Relaxed structures from a DFT study of Ta substituting for Si at the coincidence interface of tetragonal MoSi2(110) with Ti-terminated TiN(111)

They can include metastable forms and reference structures, such as a clean host or a free molecule. Learned potentials proposed many of the starting structures, and made any amorphous part.

A periodic cell (Mo24N27Si47TaTi36), relaxed in r2SCAN with the first 30 atoms held:
135
Lattice="9.0347 0 0 4.4959 7.8367 0 1.122 0.6498 23.1592" pbc="T T T"
N 4.575 0.824 18.735
N 7.619 0.826 18.731
N 10.599 6.022 18.735
N 1.582 0.815 18.808
N 3.077 3.427 18.798
N 6.093 3.426 18.796
N 9.101 3.43 18.808
N 4.576 6.045 18.796
N 7.597 6.046 18.795
Ti 10.593 7.781 19.708
Ti 4.598 2.538 19.904
Ti 7.581 2.529 19.942
Ti 9.111 5.201 19.949
Ti 12.098 5.189 19.904
Ti 7.618 7.779 19.949
Ti 13.574 7.781 19.942
Ti 10.602 2.553 20.034
Ti 6.102 5.18 20.008
Si 3.794 1.314 22.154
Si 8.425 1.292 22.162
Si 6.063 2.586 22.18
Si 10.635 5.101 22.154
Si 12.868 6.437 22.18
Si 8.304 6.455 22.191
Mo 10.596 7.782 22.228
Mo 3.839 3.869 22.322
Mo 8.341 3.868 22.303
Mo 6.079 7.775 22.303
Si 10.629 2.568 22.502
Si 6.068 5.16 22.481
Mo 3.852 1.248 1.333
Si 6.108 2.56 1.34
Si 8.355 3.867 1.338
Mo 10.611 5.177 1.333
Si 3.837 6.481 1.339
Si 8.364 6.484 1.292
Si 6.089 7.78 1.337
Si 10.597 7.778 1.284
Mo 8.35 1.245 1.376
Si 1.613 2.575 1.409
Si 3.821 3.853 1.402
Mo 6.113 5.181 1.373
Si 2.748 0.602 3.599
Si 7.246 0.599 3.61
Si 4.973 1.892 3.601
Si 9.484 1.896 3.617
Mo 2.722 3.214 3.619
Mo 7.237 3.211 3.613
Si 4.997 4.53 3.625
Si 9.502 4.53 3.599
Si 7.224 5.82 3.618
Si 11.731 5.821 3.597
Mo 4.969 7.13 3.608
Mo 9.486 7.127 3.598
Mo 8.375 1.249 5.856
Mo 3.867 1.253 5.858
Si 6.127 2.57 5.881
Si 10.655 2.565 5.866
Si 3.857 3.862 5.868
Si 8.349 3.858 5.87
Mo 6.11 5.172 5.879
Mo 10.626 5.168 5.863
Si 8.372 6.481 5.853
Si 12.899 6.477 5.867
Si 6.098 7.773 5.856
Si 10.6 7.773 5.851
Si 2.751 0.595 8.131
Si 7.277 0.601 8.094
Si 4.989 1.908 8.147
Si 9.486 1.894 8.061
Mo 2.747 3.205 8.101
Mo 7.242 3.206 8.141
Si 9.494 4.511 8.127
Si 11.725 5.807 8.1
Mo 5.007 7.141 8.097
Mo 9.477 7.126 8.102
Si 4.992 4.532 8.223
Si 7.252 5.81 8.163
Si 10.609 2.526 10.13
Si 10.644 7.778 10.179
Mo 8.389 1.253 10.333
Mo 10.601 5.146 10.324
Mo 3.873 1.236 10.353
Mo 6.235 5.146 10.414
Si 6.15 2.515 10.489
Si 8.434 3.773 10.518
Ta 12.949 6.386 10.454
Si 8.42 6.504 10.464
Si 3.708 3.753 10.605
Si 6.1 7.876 10.557
Ti 10.613 2.562 12.621
Ti 9.036 5.173 12.733
Ti 10.594 7.755 12.672
Ti 4.602 2.561 12.768
Ti 7.571 2.595 12.775
Ti 12.099 5.161 12.835
Ti 7.583 7.753 12.756
Ti 13.622 7.793 12.817
Ti 6.033 5.192 12.93
N 3.08 1.683 13.882
N 6.092 1.681 13.887
N 9.1 1.705 13.895
N 7.585 4.3 13.936
N 10.574 4.291 13.89
N 6.076 6.934 13.944
N 9.085 6.906 13.89
N 12.101 6.915 13.926
N 4.552 4.283 13.953
Ti 1.576 0.821 15.113
Ti 4.597 0.81 15.057
Ti 7.579 0.82 15.075
Ti 3.068 3.42 15.11
Ti 6.074 3.423 15.134
Ti 9.097 3.431 15.098
Ti 7.59 6.046 15.127
Ti 10.577 6.051 15.072
Ti 4.557 6.047 15.153
N 4.566 2.557 16.343
N 7.608 2.562 16.346
N 10.6 2.559 16.348
N 9.095 5.157 16.346
N 12.093 5.152 16.349
N 7.572 7.795 16.343
N 10.587 7.782 16.31
N 13.614 7.801 16.349
N 6.085 5.173 16.384
Ti 6.095 1.706 17.548
Ti 9.071 6.903 17.547
Ti 12.12 6.908 17.546
Ti 3.083 1.689 17.581
Ti 9.104 1.687 17.593
Ti 4.591 4.305 17.624
Ti 7.586 4.301 17.631
Ti 10.605 4.298 17.588
Ti 6.078 6.906 17.638

A periodic cell (Mo24N27Si47TaTi36), relaxed in r2SCAN with the first 30 atoms held:
135
Lattice="9.0347 0 0 4.4959 7.8367 0 1.122 0.6498 23.1592" pbc="T T T"
N 4.575 0.824 18.735
N 7.619 0.826 18.731
N 10.599 6.022 18.735
N 1.582 0.815 18.808
N 3.077 3.427 18.798
N 6.093 3.426 18.796
N 9.101 3.43 18.808
N 4.576 6.045 18.796
N 7.597 6.046 18.795
Ti 10.593 7.781 19.708
Ti 4.598 2.538 19.904
Ti 7.581 2.529 19.942
Ti 9.111 5.201 19.949
Ti 12.098 5.189 19.904
Ti 7.618 7.779 19.949
Ti 13.574 7.781 19.942
Ti 10.602 2.553 20.034
Ti 6.102 5.18 20.008
Si 3.794 1.314 22.154
Si 8.425 1.292 22.162
Si 6.063 2.586 22.18
Si 10.635 5.101 22.154
Si 12.868 6.437 22.18
Si 8.304 6.455 22.191
Mo 10.596 7.782 22.228
Mo 3.839 3.869 22.322
Mo 8.341 3.868 22.303
Mo 6.079 7.775 22.303
Si 10.629 2.568 22.502
Si 6.068 5.16 22.481
Mo 3.843 1.236 1.332
Si 6.1 2.548 1.339
Si 8.346 3.855 1.34
Mo 10.601 5.165 1.333
Si 3.828 6.469 1.339
Si 8.356 6.473 1.291
Si 6.08 7.768 1.338
Si 10.589 7.766 1.286
Mo 8.342 1.232 1.375
Si 1.605 2.562 1.409
Si 3.813 3.841 1.401
Mo 6.105 5.169 1.374
Si 2.728 0.577 3.599
Si 7.229 0.576 3.611
Si 4.957 1.868 3.597
Si 9.467 1.871 3.616
Mo 2.707 3.186 3.617
Mo 7.221 3.187 3.613
Si 4.98 4.505 3.625
Si 9.485 4.506 3.603
Si 7.208 5.796 3.619
Si 11.711 5.795 3.598
Mo 4.95 7.105 3.607
Mo 9.466 7.106 3.599
Mo 3.837 1.217 5.863
Mo 8.354 1.215 5.856
Si 6.108 2.537 5.873
Si 10.621 2.532 5.862
Si 3.826 3.826 5.864
Si 8.33 3.825 5.88
Mo 6.086 5.136 5.878
Mo 10.599 5.128 5.857
Si 8.346 6.44 5.857
Si 12.867 6.441 5.857
Si 6.068 7.732 5.865
Si 10.573 7.73 5.856
Si 2.735 0.57 8.102
Si 7.237 0.566 8.071
Si 9.462 1.837 8.089
Si 4.969 1.86 8.129
Mo 2.711 3.181 8.104
Mo 7.223 3.164 8.14
Si 9.47 4.475 8.147
Si 11.722 5.766 8.128
Mo 4.923 7.065 8.098
Mo 9.461 7.067 8.102
Si 4.959 4.455 8.166
Si 7.195 5.776 8.213
Si 10.601 2.487 10.165
Si 10.626 7.73 10.157
Mo 3.872 1.204 10.33
Mo 8.332 1.187 10.336
Mo 6.052 5.002 10.408
Mo 10.606 5.13 10.353
Si 6.138 2.436 10.484
Si 3.745 3.774 10.5
Si 8.402 3.752 10.514
Si 12.819 6.444 10.518
Ta 6.11 7.656 10.469
Si 8.441 6.454 10.552
Ti 10.629 2.571 12.645
Ti 4.635 2.617 12.729
Ti 10.588 7.794 12.653
Ti 7.579 2.607 12.765
Ti 9.096 5.16 12.77
Ti 12.137 5.164 12.77
Ti 7.614 7.803 12.838
Ti 13.599 7.798 12.826
Ti 6.099 5.258 12.919
N 3.098 1.72 13.885
N 6.101 1.712 13.886
N 9.114 1.713 13.888
N 4.592 4.32 13.936
N 7.605 4.321 13.934
N 10.615 4.309 13.884
N 9.113 6.914 13.91
N 12.097 6.915 13.901
N 6.09 6.974 13.983
Ti 1.582 0.842 15.122
Ti 4.616 0.835 15.064
Ti 7.593 0.827 15.067
Ti 3.087 3.436 15.094
Ti 6.093 3.441 15.122
Ti 9.108 3.436 15.104
Ti 4.577 6.06 15.142
Ti 7.605 6.059 15.147
Ti 10.607 6.063 15.06
N 4.58 2.572 16.341
N 7.616 2.57 16.341
N 10.615 2.573 16.349
N 9.106 5.163 16.348
N 12.109 5.164 16.346
N 10.599 7.791 16.311
N 6.094 5.181 16.381
N 7.583 7.807 16.352
N 13.618 7.808 16.351
Ti 6.103 1.71 17.544
Ti 12.122 6.913 17.548
Ti 3.088 1.694 17.587
Ti 9.106 1.691 17.594
Ti 4.595 4.308 17.619
Ti 7.591 4.303 17.636
Ti 10.611 4.304 17.584
Ti 6.081 6.912 17.639
Ti 9.078 6.906 17.55

A periodic cell (Mo24N27Si47TaTi36), relaxed in r2SCAN with the first 30 atoms held:
135
Lattice="9.0347 0 0 4.4959 7.8367 0 1.122 0.6498 23.1592" pbc="T T T"
N 4.575 0.824 18.735
N 7.619 0.826 18.731
N 10.599 6.022 18.735
N 1.582 0.815 18.808
N 3.077 3.427 18.798
N 6.093 3.426 18.796
N 9.101 3.43 18.808
N 4.576 6.045 18.796
N 7.597 6.046 18.795
Ti 10.593 7.781 19.708
Ti 4.598 2.538 19.904
Ti 7.581 2.529 19.942
Ti 9.111 5.201 19.949
Ti 12.098 5.189 19.904
Ti 7.618 7.779 19.949
Ti 13.574 7.781 19.942
Ti 10.602 2.553 20.034
Ti 6.102 5.18 20.008
Si 3.794 1.314 22.154
Si 8.425 1.292 22.162
Si 6.063 2.586 22.18
Si 10.635 5.101 22.154
Si 12.868 6.437 22.18
Si 8.304 6.455 22.191
Mo 10.596 7.782 22.228
Mo 3.839 3.869 22.322
Mo 8.341 3.868 22.303
Mo 6.079 7.775 22.303
Si 10.629 2.568 22.502
Si 6.068 5.16 22.481
Mo 3.838 1.245 1.331
Si 6.095 2.558 1.339
Si 8.342 3.865 1.339
Mo 10.597 5.174 1.331
Si 3.824 6.479 1.339
Si 8.352 6.483 1.29
Si 6.076 7.778 1.339
Si 10.585 7.776 1.284
Mo 8.338 1.242 1.374
Si 1.6 2.573 1.409
Si 3.807 3.851 1.4
Mo 6.1 5.179 1.372
Si 2.72 0.597 3.6
Si 7.222 0.597 3.604
Si 4.946 1.887 3.601
Si 9.459 1.893 3.616
Mo 2.696 3.208 3.615
Mo 7.211 3.209 3.611
Si 4.968 4.524 3.616
Si 9.478 4.528 3.6
Si 7.199 5.816 3.613
Si 11.704 5.817 3.601
Mo 4.944 7.124 3.611
Mo 9.46 7.125 3.591
Mo 8.345 1.248 5.849
Si 8.335 6.474 5.839
Si 10.569 7.769 5.838
Mo 3.821 1.249 5.86
Si 6.093 2.561 5.875
Si 10.613 2.561 5.863
Si 3.811 3.854 5.86
Si 8.321 3.853 5.874
Mo 6.072 5.164 5.873
Mo 10.591 5.16 5.86
Si 12.859 6.477 5.875
Si 6.053 7.767 5.874
Mo 9.464 7.129 8.04
Si 7.226 0.6 8.07
Si 4.942 1.903 8.131
Si 9.437 1.88 8.072
Mo 2.693 3.207 8.106
Mo 7.194 3.191 8.142
Si 7.142 5.784 8.113
Si 11.715 5.807 8.131
Mo 4.919 7.12 8.142
Si 2.7 0.572 8.159
Si 4.927 4.502 8.164
Si 9.446 4.525 8.159
Si 10.561 2.532 10.144
Si 10.571 7.771 10.153
Mo 8.322 1.235 10.334
Mo 3.819 1.252 10.359
Mo 5.989 5.117 10.375
Mo 10.591 5.158 10.359
Ta 8.265 6.435 10.431
Si 6.101 2.507 10.477
Si 3.698 3.789 10.521
Si 12.815 6.513 10.478
Si 8.389 3.763 10.588
Si 6.01 7.873 10.587
Ti 10.638 2.574 12.627
Ti 4.623 2.603 12.746
Ti 12.166 5.178 12.746
Ti 10.568 7.766 12.659
Ti 7.592 2.561 12.798
Ti 9.114 5.163 12.829
Ti 7.586 7.8 12.829
Ti 13.608 7.777 12.798
Ti 6.144 5.204 12.917
N 3.099 1.715 13.896
N 6.098 1.689 13.89
N 9.119 1.694 13.893
N 4.601 4.31 13.931
N 7.623 4.29 13.947
N 10.637 4.299 13.895
N 6.088 6.942 13.947
N 9.099 6.916 13.928
N 12.107 6.913 13.89
Ti 1.582 0.829 15.118
Ti 4.621 0.829 15.074
Ti 7.596 0.812 15.066
Ti 3.089 3.434 15.091
Ti 6.101 3.43 15.131
Ti 9.114 3.424 15.118
Ti 4.584 6.05 15.131
Ti 7.604 6.05 15.149
Ti 10.626 6.059 15.075
N 4.581 2.566 16.344
N 7.621 2.561 16.346
N 9.113 5.157 16.35
N 12.112 5.16 16.343
N 10.602 7.786 16.313
N 13.622 7.8 16.346
N 10.621 2.564 16.351
N 6.096 5.176 16.383
N 7.581 7.802 16.35
Ti 6.105 1.707 17.547
Ti 12.126 6.911 17.547
Ti 3.088 1.692 17.587
Ti 9.108 1.687 17.593
Ti 4.596 4.307 17.616
Ti 7.59 4.301 17.638
Ti 10.612 4.3 17.587
Ti 6.081 6.908 17.638
Ti 9.078 6.903 17.552

A periodic cell (Mo24N27Si47TaTi36), relaxed in r2SCAN with the first 30 atoms held:
135
Lattice="9.0347 0 0 4.4959 7.8367 0 1.122 0.6498 23.1592" pbc="T T T"
N 4.575 0.824 18.735
N 7.619 0.826 18.731
N 10.599 6.022 18.735
N 1.582 0.815 18.808
N 3.077 3.427 18.798
N 6.093 3.426 18.796
N 9.101 3.43 18.808
N 4.576 6.045 18.796
N 7.597 6.046 18.795
Ti 10.593 7.781 19.708
Ti 4.598 2.538 19.904
Ti 7.581 2.529 19.942
Ti 9.111 5.201 19.949
Ti 12.098 5.189 19.904
Ti 7.618 7.779 19.949
Ti 13.574 7.781 19.942
Ti 10.602 2.553 20.034
Ti 6.102 5.18 20.008
Si 3.794 1.314 22.154
Si 8.425 1.292 22.162
Si 6.063 2.586 22.18
Si 10.635 5.101 22.154
Si 12.868 6.437 22.18
Si 8.304 6.455 22.191
Mo 10.596 7.782 22.228
Mo 3.839 3.869 22.322
Mo 8.341 3.868 22.303
Mo 6.079 7.775 22.303
Si 10.629 2.568 22.502
Si 6.068 5.16 22.481
Mo 3.857 1.255 1.331
Si 6.113 2.567 1.341
Si 8.361 3.874 1.337
Mo 10.616 5.185 1.331
Si 3.842 6.488 1.341
Si 8.37 6.492 1.292
Si 6.094 7.787 1.337
Si 10.602 7.785 1.284
Mo 8.355 1.251 1.376
Si 1.618 2.582 1.406
Si 3.826 3.86 1.401
Mo 6.119 5.189 1.37
Si 2.756 0.615 3.604
Si 7.255 0.613 3.612
Si 4.982 1.905 3.598
Si 9.492 1.909 3.61
Mo 2.732 3.226 3.611
Mo 7.247 3.227 3.61
Si 5.007 4.544 3.62
Si 9.514 4.546 3.604
Si 7.238 5.836 3.609
Si 11.74 5.835 3.598
Mo 4.98 7.142 3.611
Mo 9.495 7.143 3.595
Mo 8.386 1.267 5.849
Si 10.656 2.582 5.848
Si 3.868 3.884 5.849
Mo 3.878 1.271 5.859
Si 6.144 2.587 5.877
Si 8.372 3.878 5.873
Mo 6.129 5.193 5.873
Mo 10.641 5.192 5.859
Si 8.391 6.503 5.851
Si 12.91 6.502 5.877
Si 6.104 7.793 5.873
Si 10.613 7.79 5.853
Mo 2.739 3.228 8.039
Si 2.764 0.616 8.133
Si 7.296 0.635 8.078
Si 9.509 1.917 8.066
Mo 7.284 3.236 8.141
Si 5.054 4.569 8.124
Si 9.52 4.55 8.133
Mo 5.007 7.167 8.142
Mo 9.51 7.15 8.107
Si 5.005 1.946 8.158
Si 11.789 5.833 8.158
Si 7.274 5.855 8.157
Si 10.668 2.588 10.133
Si 10.676 7.826 10.171
Mo 8.395 1.272 10.335
Mo 3.898 1.268 10.363
Mo 6.224 5.246 10.369
Mo 10.65 5.21 10.363
Si 6.194 2.547 10.542
Si 8.452 3.818 10.505
Ta 3.919 3.913 10.457
Si 8.48 6.555 10.483
Si 12.903 6.566 10.544
Si 6.093 7.89 10.505
Ti 10.604 2.554 12.627
Ti 9.025 5.172 12.734
Ti 7.55 7.72 12.734
Ti 10.542 7.751 12.655
Ti 4.572 2.53 12.842
Ti 7.603 2.564 12.803
Ti 12.077 5.17 12.842
Ti 13.615 7.784 12.803
Ti 6.01 5.127 12.91
N 3.055 1.663 13.888
N 6.097 1.665 13.902
N 9.102 1.685 13.893
N 7.57 4.286 13.932
N 10.57 4.287 13.888
N 6.057 6.899 13.932
N 9.061 6.893 13.895
N 12.086 6.924 13.903
N 4.527 4.267 13.983
Ti 1.57 0.813 15.107
Ti 4.588 0.794 15.067
Ti 7.578 0.802 15.072
Ti 3.05 3.412 15.113
Ti 6.07 3.415 15.147
Ti 9.094 3.422 15.106
Ti 4.555 6.029 15.148
Ti 7.576 6.034 15.114
Ti 10.579 6.048 15.068
N 7.605 2.557 16.349
N 9.088 5.153 16.342
N 7.565 7.783 16.342
N 10.582 7.774 16.314
N 13.61 7.789 16.349
N 4.56 2.549 16.351
N 10.594 2.549 16.351
N 6.08 5.167 16.382
N 12.087 5.151 16.351
Ti 6.097 1.7 17.549
Ti 9.069 6.898 17.546
Ti 12.115 6.907 17.549
Ti 3.08 1.685 17.587
Ti 9.1 1.683 17.593
Ti 4.586 4.301 17.625
Ti 7.584 4.299 17.634
Ti 10.602 4.297 17.588
Ti 6.075 6.904 17.634

A periodic cell (Mo24N27Si47TaTi36), relaxed in r2SCAN with the first 30 atoms held:
135
Lattice="9.0347 0 0 4.4959 7.8367 0 1.122 0.6498 23.1592" pbc="T T T"
N 4.575 0.824 18.735
N 7.619 0.826 18.731
N 10.599 6.022 18.735
N 1.582 0.815 18.808
N 3.077 3.427 18.798
N 6.093 3.426 18.796
N 9.101 3.43 18.808
N 4.576 6.045 18.796
N 7.597 6.046 18.795
Ti 10.593 7.781 19.708
Ti 4.598 2.538 19.904
Ti 7.581 2.529 19.942
Ti 9.111 5.201 19.949
Ti 12.098 5.189 19.904
Ti 7.618 7.779 19.949
Ti 13.574 7.781 19.942
Ti 10.602 2.553 20.034
Ti 6.102 5.18 20.008
Si 3.794 1.314 22.154
Si 8.425 1.292 22.162
Si 6.063 2.586 22.18
Si 10.635 5.101 22.154
Si 12.868 6.437 22.18
Si 8.304 6.455 22.191
Mo 10.596 7.782 22.228
Mo 3.839 3.869 22.322
Mo 8.341 3.868 22.303
Mo 6.079 7.775 22.303
Si 10.629 2.568 22.502
Si 6.068 5.16 22.481
Mo 3.85 1.253 1.327
Si 6.106 2.564 1.34
Si 8.353 3.871 1.336
Mo 10.61 5.18 1.327
Si 3.836 6.484 1.34
Si 8.361 6.488 1.292
Si 6.088 7.783 1.337
Si 10.596 7.782 1.284
Mo 8.348 1.248 1.372
Si 1.612 2.579 1.408
Si 3.822 3.859 1.399
Mo 6.112 5.185 1.371
Si 2.742 0.605 3.591
Si 7.243 0.607 3.604
Si 4.971 1.901 3.597
Si 9.479 1.903 3.608
Mo 2.721 3.221 3.611
Mo 7.237 3.219 3.607
Si 4.994 4.537 3.628
Si 9.497 4.541 3.591
Si 7.219 5.826 3.626
Si 11.73 5.83 3.597
Mo 4.966 7.139 3.607
Mo 9.483 7.137 3.582
Mo 3.863 1.243 5.836
Si 10.639 2.574 5.82
Mo 10.608 5.196 5.836
Si 10.605 7.787 5.829
Mo 8.374 1.262 5.85
Si 6.122 2.602 5.876
Si 3.868 3.885 5.888
Si 8.354 3.877 5.874
Mo 6.109 5.183 5.883
Si 8.369 6.492 5.853
Si 12.911 6.479 5.876
Si 6.093 7.78 5.874
Mo 2.678 3.196 7.999
Si 2.75 0.623 8.149
Si 7.295 0.637 8.086
Si 4.994 1.879 8.06
Si 9.484 1.905 8.059
Si 9.517 4.539 8.149
Si 11.723 5.859 8.06
Mo 9.504 7.149 8.117
Mo 7.28 3.236 8.155
Si 7.242 5.84 8.178
Mo 5.003 7.167 8.155
Ta 4.889 4.475 8.607
Si 10.646 2.579 10.107
Si 10.709 7.848 10.185
Mo 3.922 1.349 10.344
Mo 8.399 1.277 10.337
Mo 10.729 5.195 10.344
Si 6.149 2.666 10.52
Si 8.514 3.831 10.538
Si 12.98 6.471 10.52
Si 8.555 6.6 10.487
Si 6.133 7.943 10.538
Mo 6.386 5.344 10.551
Si 3.726 3.804 10.857
Ti 10.618 2.563 12.613
Ti 9.057 5.187 12.732
Ti 7.579 7.74 12.732
Ti 10.562 7.763 12.666
Ti 4.589 2.547 12.849
Ti 7.601 2.595 12.769
Ti 12.1 5.178 12.849
Ti 13.64 7.768 12.769
Ti 6.028 5.138 12.973
N 3.066 1.671 13.893
N 6.112 1.675 13.895
N 9.113 1.691 13.876
N 7.593 4.296 13.947
N 10.582 4.292 13.893
N 6.077 6.914 13.947
N 9.074 6.901 13.9
N 12.101 6.933 13.895
N 4.534 4.272 14.008
Ti 1.579 0.815 15.099
Ti 4.595 0.795 15.069
Ti 7.593 0.811 15.06
Ti 3.058 3.417 15.121
Ti 9.101 3.429 15.099
Ti 7.595 6.045 15.132
Ti 10.583 6.054 15.069
Ti 6.076 3.41 15.159
Ti 4.553 6.038 15.16
N 7.615 2.559 16.345
N 9.098 5.155 16.344
N 7.571 7.791 16.344
N 10.592 7.781 16.309
N 13.617 7.796 16.345
N 4.564 2.551 16.355
N 10.598 2.551 16.352
N 6.086 5.17 16.387
N 12.091 5.154 16.355
Ti 9.072 6.9 17.548
Ti 12.117 6.91 17.55
Ti 3.082 1.687 17.589
Ti 6.101 1.701 17.55
Ti 9.102 1.684 17.589
Ti 4.59 4.304 17.627
Ti 7.587 4.299 17.635
Ti 10.605 4.299 17.589
Ti 6.077 6.906 17.635

A periodic cell (Mo24N27Si47TaTi36), relaxed in r2SCAN with the first 30 atoms held:
135
Lattice="9.0347 0 0 4.4959 7.8367 0 1.122 0.6498 23.1592" pbc="T T T"
N 4.575 0.824 18.735
N 7.619 0.826 18.731
N 10.599 6.022 18.735
N 1.582 0.815 18.808
N 3.077 3.427 18.798
N 6.093 3.426 18.796
N 9.101 3.43 18.808
N 4.576 6.045 18.796
N 7.597 6.046 18.795
Ti 10.593 7.781 19.708
Ti 4.598 2.538 19.904
Ti 7.581 2.529 19.942
Ti 9.111 5.201 19.949
Ti 12.098 5.189 19.904
Ti 7.618 7.779 19.949
Ti 13.574 7.781 19.942
Ti 10.602 2.553 20.034
Ti 6.102 5.18 20.008
Si 3.794 1.314 22.154
Si 8.425 1.292 22.162
Si 6.063 2.586 22.18
Si 10.635 5.101 22.154
Si 12.868 6.437 22.18
Si 8.304 6.455 22.191
Mo 10.596 7.782 22.228
Mo 3.839 3.869 22.322
Mo 8.341 3.868 22.303
Mo 6.079 7.775 22.303
Si 10.629 2.568 22.502
Si 6.068 5.16 22.481
Mo 3.843 1.245 1.334
Si 6.099 2.559 1.34
Si 8.345 3.866 1.339
Mo 10.6 5.177 1.334
Si 3.829 6.48 1.34
Si 8.354 6.483 1.289
Si 6.079 7.778 1.34
Si 10.588 7.777 1.285
Mo 8.342 1.243 1.377
Si 1.604 2.574 1.409
Si 3.811 3.852 1.401
Mo 6.104 5.18 1.374
Si 2.725 0.599 3.601
Si 7.229 0.599 3.609
Si 4.953 1.892 3.595
Si 9.464 1.893 3.616
Mo 2.702 3.209 3.615
Mo 7.219 3.208 3.615
Si 4.979 4.528 3.626
Si 9.484 4.528 3.601
Si 7.204 5.817 3.619
Si 11.714 5.817 3.595
Mo 4.949 7.128 3.615
Mo 9.464 7.126 3.603
Si 10.576 7.769 5.833
Mo 8.35 1.247 5.864
Mo 3.831 1.264 5.854
Si 6.095 2.559 5.875
Si 10.616 2.559 5.853
Si 3.821 3.857 5.865
Si 8.316 3.872 5.885
Mo 6.074 5.162 5.881
Mo 10.612 5.156 5.853
Si 8.343 6.476 5.859
Si 12.862 6.475 5.875
Si 6.071 7.749 5.884
Si 7.239 0.603 8.08
Si 2.702 0.652 8.106
Si 9.438 1.877 8.086
Mo 2.702 3.208 8.125
Si 9.52 4.479 8.107
Mo 9.49 7.139 8.066
Si 4.951 1.888 8.161
Mo 7.192 3.172 8.158
Si 4.929 4.497 8.205
Si 11.711 5.815 8.162
Mo 4.906 7.12 8.158
Ta 7.244 5.838 8.406
Si 10.547 2.517 10.176
Si 10.597 7.779 10.166
Mo 8.334 1.236 10.337
Mo 3.806 1.207 10.363
Mo 10.551 5.16 10.363
Si 6.084 2.467 10.51
Si 3.682 3.775 10.533
Si 8.348 3.821 10.528
Mo 5.946 5.084 10.527
Si 12.78 6.508 10.51
Si 6.044 7.797 10.528
Si 8.4 6.508 10.711
Ti 10.625 2.567 12.646
Ti 4.609 2.593 12.737
Ti 12.15 5.172 12.738
Ti 10.57 7.768 12.654
Ti 7.58 2.582 12.77
Ti 9.089 5.158 12.795
Ti 7.57 7.781 12.794
Ti 13.619 7.756 12.77
Ti 6.116 5.189 12.986
N 3.091 1.702 13.887
N 6.096 1.691 13.886
N 9.111 1.69 13.88
N 4.577 4.296 13.949
N 10.621 4.299 13.887
N 9.094 6.912 13.917
N 12.107 6.911 13.886
N 7.621 4.289 13.96
N 6.086 6.942 13.96
Ti 1.577 0.822 15.109
Ti 4.609 0.825 15.063
Ti 7.598 0.813 15.054
Ti 3.082 3.43 15.096
Ti 6.098 3.419 15.138
Ti 9.106 3.423 15.109
Ti 4.573 6.053 15.139
Ti 10.616 6.051 15.063
Ti 7.61 6.053 15.155
N 4.575 2.562 16.342
N 7.619 2.557 16.344
N 10.615 2.561 16.348
N 9.112 5.155 16.348
N 12.106 5.157 16.342
N 7.577 7.803 16.349
N 10.598 7.784 16.304
N 13.617 7.801 16.344
N 6.093 5.174 16.387
Ti 6.102 1.704 17.545
Ti 9.077 6.902 17.549
Ti 12.121 6.91 17.544
Ti 3.087 1.69 17.585
Ti 9.106 1.687 17.591
Ti 4.593 4.306 17.618
Ti 7.59 4.301 17.639
Ti 10.61 4.301 17.585
Ti 6.08 6.908 17.639
